Calculated properties

When VTl2NaO4 in Imm2 is calculated with hybrid DFT (HSE06), the calculated energy gap is 3.61 eV. We ran HSE06+D3 on WMo2Te6 in R3m and found that its calculated energy gap is 1.03 eV. We ran hybrid DFT (HSE06) on lithium metatitanate in C2/m and found that its calculated energy gap is 4.81 eV. We ran hybrid DFT (HSE06) on CdBi2S4 in C2/m and found that its calculated energy gap is 2.06 eV. When TaCu2KSe4 in Ama2 is calculated with hybrid DFT (HSE06), the calculated energy gap is 2.49 eV. We ran hybrid DFT (HSE06) on Ti3Zn2O8 in R-3m and found that its calculated energy gap is 3.60 eV. When SrNa2Se2 in P-3m1 is calculated with hybrid DFT (HSE06), the calculated energy gap is 3.39 eV. When HgBaRb2Sb2 in Pmc21 is calculated with hybrid DFT (HSE06), the calculated energy gap is 0.19 eV. When indium orthoarsenate in I-4 is calculated with hybrid DFT (HSE06), the calculated energy gap is 4.78 eV. When LS2 in Ccc2 is calculated with hybrid DFT (HSE06), the calculated energy gap is 7.17 eV. When ZnBaI in P-3m1 is calculated with r2SCAN+rVV10, the calculated energy gap is 0.00 eV. We ran hybrid DFT (HSE06) on Tl2IBr in Fm-3m and found that its calculated energy gap is 2.25 eV. When TiBa2PoO6 in Fm-3m is calculated with r2SCAN+rVV10, the calculated energy gap is 2.45 eV. We ran DFT (r2SCAN) on Ru3B in P-6m2 and found that its calculated energy gap is 0.00 eV. We ran DFT (PBE) on NiHfAs in Pnma and found that its calculated energy gap is 0.00 eV. We ran hybrid DFT (HSE06) on CuRb2SbCl6 in Fm-3m and found that its calculated energy gap is 1.63 eV. We ran HSE06+D3 on LiZn4AsSe3 in P63mc and found that its calculated energy gap is 2.04 eV. We ran r2SCAN+rVV10 on PdSrSb in P63/mmc and found that its calculated energy gap is 0.00 eV. We ran GW (G₀W₀@r2SCAN) on K2MoO3S in C2/m (start: r²SCAN) and found that its calculated energy gap is 5.47 eV. We ran DD-r2SCANH with spin-orbit coupling on NbS2Br2 in P-1 and found that its calculated energy gap is 2.96 eV. When Lu3B2N3 in Cmmm is calculated with DFT (r2SCAN), the calculated energy gap is 0.00 eV. We ran DFT (r2SCAN) on AlPtCaNa in R3m and found that its calculated energy gap is 0.00 eV. When AcGaO3 in R-3c is calculated with hybrid DFT (HSE06), the calculated energy gap is 4.86 eV. We ran r2SCAN+rVV10 on HgK2Se2 in Pbam and found that its calculated energy gap is 2.03 eV.